Task: estimate the RPBE//rev-vdW-DF2 result for MoO2Cl2 adsorbed on C2H5-precovered Mo(110) with 3.6 C2H5 per nm² (surface cell area 1.12 nm²) (remark: the same calculation in rev-vdW-DF2 missed its lab check on clean surfaces; the layer rearranges into a higher form than its reference, and a lower one may exist; it may split as it lands).
Answer: change in E_ads with respect to the pristine surface (positive = less strongly bound) 0.54 eV

Q: What does harmonic transition-state theory on optB88-vdW//rev-vdW-DF2 give for *H2O → *OH + *H on Ir(211) predosed with fluorine to 14.6 atoms nm⁻² (surface cell area 1.09 nm²) (remark: the same calculation in rev-vdW-DF2 missed its lab check on clean surfaces' barriers; the layer rearranges into a lower form than its reference; the layer rearranges into a higher form than its reference, and a lower one may exist; the layer has a lower arrangement that the search missed; the barrier may be too high, as the path starts above the reactants' lowest state)?
A: The log10 kb (s⁻¹ per site, unit coverages) at 300 °C is 6.6.

Task: estimate the HSE06 ΔSCF on r²SCAN+rVV10 geometries result for a Cl atom (bonded to W; accepting an H bond from O) of intact adsorbed WOCl4 on hydroxylated α-Al2O3(0001) surface with 15.3 bridging OH groups per nm² (0.73 nm⁻² coverage) (remark: not checked against measurements; a bond of the surface opens).
Answer: Cl 2p3/2 core-level shift (CLS) from the line of Cl bound to W in gas-phase WOCl4 -3.54 eV

Task: estimate the r²SCAN + T-matrix and Boltzmann transport result for a Ti-for-In substitution in wurtzite indium nitride (+1 charge state, 1 × 10²⁰ defects per cm³, excluding phonon scattering by free carriers) (remark: this method missed its lab check on dopants that give free carriers; the defect's scattering is probably a little low).
Answer: in-plane (⊥ c) lattice thermal conductivity at room temperature 66.2 W/(m·K) and lattice thermal conductivity along the c axis at room temperature 70.9 W/(m·K)